Simulation summary

Compound & Symmetry & Theory & net magnetic moment μ [μB per atom] \\
\hline
tetragonal Li$_2$Ca$_4$Si$_2$O & I4/mmm, tetragonal & r2SCAN & 0.0 \\